{"compound": "rock-salt CaS", "space_group": "Fm-3m, no. 225", "method": "r2SCAN+rVV10", "density [g/cm³]": 2.62, "energy above competing phases [meV/atom]": -400, "cohesive energy [eV/atom]": 5.13, "measured": "density = 2.594 g/cm³ (NaCl type, powder, 299 K, X-ray diffraction), cohesive energy = 925 kJ/mol (heats of formation)"}
{"compound": "Sc2Mg2Ru", "space_group": "I4/mmm, no. 139", "method": "r²SCAN", "density [g/cm³]": 3.86, "energy above competing phases [meV/atom]": -3, "cohesive energy [eV/atom]": 3.90, "states at Fermi level [per eV per atom]": 0.45}
{"compound": "SnGeO3", "space_group": "R-3, no. 148", "method": "r2SCAN+rVV10", "density [g/cm³]": 5.44, "energy above competing phases [meV/atom]": 22, "cohesive energy [eV/atom]": 4.94}
{"compound": "Rb2CdGeSe4", "space_group": "Fddd, no. 70", "method": "r²SCAN", "density [g/cm³]": 4.14, "energy above competing phases [meV/atom]": 0, "cohesive energy [eV/atom]": 3.03}
{"compound": "Rb7Na4SrCe4F24", "space_group": "Cmm2", "method": "r2SCAN+U", "density [g/cm³]": 4.08, "energy above competing phases [meV/atom]": 71}
{"compound": "Sr3Sc2O6", "space_group": "I4/mmm, no. 139", "method": "r2SCAN+rVV10", "density [g/cm³]": 4.56, "energy above competing phases [meV/atom]": 43, "cohesive energy [eV/atom]": 6.28}
{"compound": "Hf2Rh3In2", "space_group": "Pn-3m, no. 224", "method": "r²SCAN", "density [g/cm³]": 11.42, "energy above competing phases [meV/atom]": 110, "cohesive energy [eV/atom]": 5.53, "states at Fermi level [per eV per atom]": 0.76}
{"compound": "Sc9Sb5O5", "space_group": "P4/n, no. 85", "method": "r2SCAN+rVV10", "density [g/cm³]": 5.12, "energy above competing phases [meV/atom]": 15, "cohesive energy [eV/atom]": 5.80, "states at Fermi level [per eV per atom]": 0.25}
{"compound": "Ga3Se4", "space_group": "R-3m", "method": "r2SCAN+rVV10", "density [g/cm³]": 5.83, "energy above competing phases [meV/atom]": 145, "cohesive energy [eV/atom]": 3.39, "states at Fermi level [per eV per atom]": 0.16}
{"compound": "YSiO", "space_group": "P4/nmm", "method": "GGA-PBEsol", "density [g/cm³]": 4.22, "energy above competing phases [meV/atom]": 128, "states at Fermi level [per eV per atom]": 0.21}
{"compound": "KRu2P2", "space_group": "I4/mmm, no. 139", "method": "r2SCAN+rVV10", "density [g/cm³]": 5.12, "cohesive energy [eV/atom]": 4.99, "states at Fermi level [per eV per atom]": 0.432}
{"compound": "Ga15RuSi16O48", "space_group": "Cm, no. 8", "method": "r²SCAN", "density [g/cm³]": 4.29, "energy above competing phases [meV/atom]": 133, "cohesive energy [eV/atom]": 5.65}